Computed values

formula  space group  theory  enthalpy of formation [eV/atom]
yttrium chromate(VI)  C222, No. 21  DFT-r2SCAN  -2.41